First-principles data

| Formula | Space group | Case | Theory | Remark | IP [eV] |
|---|---|---|---|---|---|
| PrAsTe | Pnma | (101) surface | r2SCAN meta-GGA | 4f levels left out | 4.20 |